DFT results

Within HSE06 hybrid DFT, Ca3Y3AsP2S3 (Cm, no. 8) is found to have a mean distance from As to its 6 nearest neighbours of 2.867 Å and a mean distance from P to its 6 nearest neighbours of 2.829 Å.
Within HSE06+D3, Te4BiAs3Cl4 (Cm, no. 8) is found to have a mean distance from As to its 6 nearest neighbours of 2.797 Å and a mean distance from Bi to its 6 nearest neighbours of 2.920 Å.